DFT results

## tetragonal ordered Cd0.8Zn0.2Se (I-4m2)
HSEsol results
calculated band gap: 1.47 eV

## CuPb4Se4S4 (R3m)
PET-MAD-S 1.6 (machine-learned potential) results
formation energy: -0.21 eV per atom

## tetragonal Co2NiPt (I4/mmm)
EAM (force field) results
remark: without LO-TO splitting
highest zone-center phonon: 280 cm⁻¹

## La2CoNiSe6 (R-3), +4.5% shear strain between [1-100] and [0001]
GGA-PBE results
density of states within about 0.2 eV of the Fermi level: 0.599 states/eV per atom
spin polarisation near the Fermi level: -13.13 %
largest spin moment on one atom: 0.361 μB
energy relative to the unstrained cell: 2.156 meV/atom
shear stress: 0.716 GPa

## Ga3Al2N5 (I-4m2), +0.5% uniaxial strain along [001]
GGA-PBE results
electron effective mass: 0.21 electron masses

## trigonal ordered InAs0.5Sb0.5 (P3m1), +2% equibiaxial strain in (0001)
SevenNet-l3i5 (machine-learned potential) results
remark: without LO-TO splitting
highest zone-center phonon: 195 cm⁻¹

## monoclinic Ir3PdGeSi3 (Pm)
PET-OMat-S (machine-learned potential) results
lowest optical phonon at the zone centre (negative if imaginary): 78.17 cm⁻¹

## C (Fd-3m), +2% biaxial strain in the (001) plane
CHGNet 0.3.0 (machine-learned potential) results
lowest optical phonon at the zone centre (negative if imaginary): 1049 cm⁻¹

## Hf2ZrTiO8 (P-42m), -1.5% biaxial strain in the (001) plane
GGA-PBE results
lattice constant a: 5.003 Å
lattice constant c: 5.158 Å
density: 8.027 g/cm³
mean distance to the nearest neighbour: 1.990 Å
shortest distance from O to its first shell of neighbours: 1.866 Å
longest distance from O to its first shell of neighbours: 2.155 Å

## HfNbTi2O8 (P-4m2)
GGA-PBE results
magnetic moment: 0.08 μB per atom

## Ta3NbO10 (Pm)
GLLB-SC results
calculated band gap: 4.24 eV

## orthorhombic WMo2Si6 (C222)
LAK results
calculated smallest direct gap: 0.799 eV